VZr2C3 [P4/mmm] (at the lattice parameters of Ta2VC3) was studied in HSE, where its density of states within about 0.4 eV of the Fermi level equals 0.252 states/eV per atom.